First-principles data

r2SCAN+rVV10 gives Janus monolayer SiGeSe2 of SnS type with Si–Se in the top sublayer and Ge–Se in the bottom sublayer (relaxed from a polar initial structure) (remark: not checked against measurements; another form is lower than the polar one) a shortest Ge–Se bond length for 5-coordinate Ge of 2.53 Å, a longest Ge–Se bond distance at the 5-coordinate Ge site of 3.53 Å, a shortest Si–Se bond length for 5-coordinate Si of 2.45 Å and a longest Si–Se bond distance at the 5-coordinate Si site of 3.61 Å.